[PET-MAD-S 1.6 (machine-learned potential)] K2BeF4 (I-42m): ΔEf = -3.2 eV per atom